The intrinsic-type stacking fault on the (111) plane of BN [F4̄3m, #216] (in-plane biaxial strain of +2% (positive = tensile)) was studied in PBEsol on r²SCAN geometries (remark: not checked against measurements), where its planar fault energy equals 231 mJ/m².

Molybdenum substituting for silicon in 4H-SiC [P6₃mc, #186] (polytype 4H, cubic (k) Si site, charge state +2, direction-averaged, carrier scattering of phonons omitted) was studied in PBEsol (partly with r²SCAN force constants) + T-matrix and Boltzmann transport (remark: the same calculation in r2SCAN missed its lab check on dopants that give free carriers; the defect's scattering is probably a little low; rough, as it's largely extrapolated to long waves; from a small supercell, whose images affect the defect strongly), where its lattice thermal conductivity (LTC) with 1 × 10^21 defects/cm^3 at T = 300 K equals 56.6 W/m-K.

Within r2SCAN meta-GGA, an O atom (bonded to 4 In; 3.82 Å from the defect) at an O vacancy (charge 0; the missing O was bonded to 4 In; nearest metals In at 2.0 Å, In at 2.0 Å, In at 2.4 Å, In at 2.7 Å and In at 4.0 Å) in amorphous In2O3 (remark: not checked against measurements; a learned potential made the glass; it may ionize in a larger cell; with the core hole its sign may differ) is found to have an O 1s BE shift (initial state only) vs. mean O BE of the defect-free film of -0.04 eV and a ΔEB(O 1s, initial state) with respect to the same site in the defect-free cell of -0.07 eV.

Within GGA-PBEsol, the band of the O-H stretch of OH bonded to Si (the higher in wavenumber of 2 such; one mode per cell) at the reacting site before the step O-SiH2I* + H2O → O-SiH2(OH)* + HI (earlier: SiH2I2 binds at O-H and loses I as HI) on alpha-cristobalite SiO₂ (101) surface carrying 4.9 × 10¹⁴ single silanols/cm² (1.6 nm² surface cell) (remark: such values missed their lab check in r2SCAN+rVV10) is found to have a harmonic wavenumber of 3735 cm^-1.